Compound & Space group & Functional & Result \\
\hline
trigonal SrTiTeO$_{6}$ & P312 & r²SCAN shifted to the HSE06 gap & long-wavelength refractive index 1.91; clamped-ion dielectric permittivity ε(∞) 3.63; refractive index at 589 nm 1.95; long-wavelength Δn 0.110; Δn at 589 nm 0.123; ν$_{d}$ 31 \\
Rb2Ag2PuS4 & C2/m & r²SCAN+rVV10 shifted to the HSE06 gap & long-wavelength refractive index 2.50; clamped-ion dielectric permittivity ε(∞) 6.26; refractive index at 589 nm 2.16; long-wavelength Δn 0.433; Δn at 589 nm 0.420; direct absorption onset at α = 1 μm⁻¹ 1.47 eV \\
Rb4Mg3H10 & I4/mmm & r²SCAN shifted to the HSE06 gap & long-wavelength refractive index 1.78; clamped-ion dielectric permittivity ε(∞) 3.15; refractive index at 589 nm 1.82; long-wavelength Δn 0.003; Δn at 589 nm 0.003; ν$_{d}$ 24 \\
monoclinic NaTl$_{2}$SbCl$_{6}$ & P2$_{1}$/c & r²SCAN+rVV10 shifted to the HSE06 gap & long-wavelength refractive index 2.04; clamped-ion dielectric permittivity ε(∞) 4.15; refractive index at 589 nm 2.12; long-wavelength Δn 0.017; Δn at 589 nm 0.020; ν$_{d}$ 18 \\
CuFe2O4 & P4122 & r²SCAN+U shifted to the HSE06 gap & long-wavelength refractive index 2.15; clamped-ion dielectric permittivity ε(∞) 4.63; refractive index at 589 nm 2.22; long-wavelength Δn 0.142; Δn at 589 nm 0.160; ν$_{d}$ 22 \\
hexagonal Rb$_{4}$P$_{2}$O$_{7}$ & P6$_{3}$/mmc & r²SCAN shifted to the HSE06 gap & long-wavelength refractive index 1.53; clamped-ion dielectric permittivity ε(∞) 2.33; refractive index at 589 nm 1.54; long-wavelength Δn 0.002; Δn at 589 nm 0.002; ν$_{d}$ 73 \\
monoclinic yttrium iridium oxide (YIrO$_{4}$) & P2$_{1}$/c & r²SCAN shifted to the HSE06 gap & long-wavelength refractive index 3.29; clamped-ion dielectric permittivity ε(∞) 10.8; refractive index at 589 nm 3.47; long-wavelength Δn 0.480; Δn at 589 nm 1.225; direct absorption onset at α = 1 μm⁻¹ 1.31 eV \\
rhombohedral UIBrF & R3m & r²SCAN+rVV10 shifted to the HSE06 gap & long-wavelength refractive index 2.04; clamped-ion dielectric permittivity ε(∞) 4.16; refractive index at 589 nm 2.16; long-wavelength Δn 0.031; Δn at 589 nm 0.119; direct absorption onset at α = 1 μm⁻¹ 2.38 eV \\
orthorhombic rubidium yttrium mercury sulfide (RbYHgS$_{3}$) & Cmcm & r²SCAN+rVV10 shifted to the HSE06 gap & long-wavelength refractive index 2.28; clamped-ion dielectric permittivity ε(∞) 5.19; refractive index at 589 nm 2.41; long-wavelength Δn 0.201; Δn at 589 nm 0.244; ν$_{d}$ 13 \\
tetragonal cesium copper fluoride (CsCuF$_{4}$) & I4/mcm & r²SCAN shifted to the HSE06 gap & long-wavelength refractive index 1.54; clamped-ion dielectric permittivity ε(∞) 2.36; refractive index at 589 nm 1.56; long-wavelength Δn 0.104; Δn at 589 nm 0.117; ν$_{d}$ 29 \\
monoclinic C$_{16}$H$_{12}$CuN$_{8}$ & C2/c & r²SCAN+rVV10 shifted to the HSE06 gap & long-wavelength refractive index 1.70; clamped-ion dielectric permittivity ε(∞) 2.90; refractive index at 589 nm 1.73; long-wavelength Δn 0.198; Δn at 589 nm 0.213; ν$_{d}$ 37 \\
monoclinic sodium lead protactinium telluride (Na$_{3}$Pb$_{2}$PaTe$_{6}$) & C2/m & r²SCAN+rVV10 shifted to the HSE06 gap & long-wavelength refractive index 2.91; clamped-ion dielectric permittivity ε(∞) 8.46; refractive index at 589 nm 3.55; long-wavelength Δn 0.307; Δn at 589 nm 0.678; direct absorption onset at α = 1 μm⁻¹ 2.13 eV \\